Calculated properties

Task: estimate the r²SCAN+rVV10 result for bcc Na(110) on top of tetragonal Co2B(110), coincidence cell 3.
Answer: ideal work of separation 1.75 J/m2, minimum interfacial distance 2.80 Å and work function of Na minus that of Co2B -1.90 eV

Task: estimate the r²SCAN+rVV10 result for cubic ScPd3(111) on top of fcc Cu(111), coincidence cell 4.
Answer: ideal work of separation 3.30 J/m2, minimum interfacial distance 2.43 Å and work function of ScPd3 minus that of Cu -0.489 eV